Calculated properties

compound, space group, theory, result
orthorhombic RhZr2Hf, Cmcm, r2SCAN, imaginary part of the interband dielectric function at 0.5 eV 87; imaginary part of the interband dielectric function at 0.75 eV 60; imaginary part of the interband dielectric function at 1 eV 45; imaginary part of the interband dielectric function at 1.25 eV 40; imaginary part of the interband dielectric function at 1.5 eV 34; imaginary part of the interband dielectric function at 2 eV 25
C4H6O2N2, Pc, r2SCAN+rVV10 shifted to the HSE06 gap, n∞ 1.60; high-frequency relative permittivity 2.56; refractive index at 589 nm 1.62; birefringence in the long-wavelength limit 0.177; birefringence (λ = 589 nm) 0.189; Abbe number 54